r2SCAN+rVV10 gives Ir2O7W (Pc) an E_f of -1.44 eV atom⁻¹.
r2SCAN+rVV10 gives CoMgSb6 (C2/m) an E_f of -0.06 eV atom⁻¹.
r2SCAN+rVV10 gives Ga2MoSe6 (P1) an E_f of -0.58 eV atom⁻¹.
DFT-r2SCAN gives NiPdSi (P4/nmm) an E_f of -0.65 eV atom⁻¹.
r2SCAN+rVV10 gives antifluorite Be2Si an E_f of 0.25 eV atom⁻¹.
DFT-r2SCAN gives Mo2N6W (P6_3/mmc) an E_f of -0.39 eV atom⁻¹.
r2SCAN+rVV10 predicts that LaZnS3 (P21/c) (no spin) has an E_f of -1.61 eV atom⁻¹.
r2SCAN+rVV10 predicts that AsCdGaO (P-3) has an E_f of -0.94 eV atom⁻¹.
DFT-r2SCAN gives GdIrO3 (Pnma) an E_f of -2.23 eV atom⁻¹.
r2SCAN+rVV10 gives HfMnNiSi2Ti (P31m) an E_f of -0.74 eV atom⁻¹.
r2SCAN+rVV10 predicts that CrGaMoTe4 (R3m) has an E_f of -0.32 eV atom⁻¹.
DFT-r2SCAN gives LiMgGaAlPbBi (Pm) an E_f of -0.22 eV atom⁻¹.
DFT-r2SCAN gives Ag5HgTi (P4/mmm) an E_f of 0.16 eV atom⁻¹.
DFT-r2SCAN predicts that MnFeAl2 (I-4m2) has an E_f of -0.26 eV atom⁻¹.
DFT-r2SCAN predicts that MoN4Yb2 (P2_12_12) has an E_f of -1.08 eV atom⁻¹.
DFT-r2SCAN predicts that Lu2O5Ru (C2/c) has an E_f of -2.78 eV atom⁻¹.
DFT-r2SCAN gives Pt3Sn2Zn5 (P6_3mc) an E_f of -0.38 eV atom⁻¹.
r2SCAN+rVV10 gives MnWSiS6 (I222) an E_f of -0.64 eV atom⁻¹.
DFT-r2SCAN predicts that MnNaTe2 (R-3m) has an E_f of -0.72 eV atom⁻¹.
DFT-r2SCAN gives AlCoGeMgO6 (R-3) an E_f of -2.26 eV atom⁻¹.
r2SCAN+U+rVV10 gives Bi2CoO5 (P1) an E_f of -1.26 eV atom⁻¹.
DFT-r2SCAN predicts that CoMnNaRbSe3 (P2_1/m) has an E_f of -0.95 eV atom⁻¹.
DFT-r2SCAN gives CaGeO2(O2) (P2/c) an E_f of -1.88 eV atom⁻¹.
DFT-r2SCAN gives Ca2O5U (P2_1/c) an E_f of -3.42 eV atom⁻¹.
DFT-r2SCAN gives KLaSi (Cmcm) an E_f of -0.40 eV atom⁻¹.
DFT-r2SCAN gives GeMn2Sr (I4/mmm) an E_f of -0.39 eV atom⁻¹.
DFT-r2SCAN predicts that Ga2MnO2Ru3Zr6 (R-3m) has an E_f of -1.26 eV atom⁻¹.
r2SCAN+U gives O2Sn (I-42d) an E_f of -1.50 eV atom⁻¹. In the lab, O2Sn (tetragonal, P42/mnm) shows a formation enthalpy of -580.7 kJ/mol (298 K).
DFT-r2SCAN predicts that KMnTe2 (I-4m2) has an E_f of -0.74 eV atom⁻¹.
DFT-r2SCAN predicts that CNb3Ti2 (C2/m) has an E_f of -0.31 eV atom⁻¹.
DFT-r2SCAN predicts that GdN4NbSi (Pnma) has an E_f of -1.33 eV atom⁻¹.
r2SCAN+rVV10 predicts that As4Sb2Zn3 (P2_1/c) has an E_f of -0.16 eV atom⁻¹.